First-principles data

monoclinic C4H9NO4Se [Pc], (001) in-plane biaxial strain of -0.8%; r²SCAN+D3(BJ); hole effective mass (harmonic mean over directions): 2.172 m0; strain energy Es: 0.087 meV/atom; average of the two in-plane principal stresses (tension taken as positive): -0.182 GPa
orthorhombic ZnHfO3 [Pnma]; SevenNet-l3i5+D3(BJ) (machine-learned potential); E_f: -2.65 eV atom⁻¹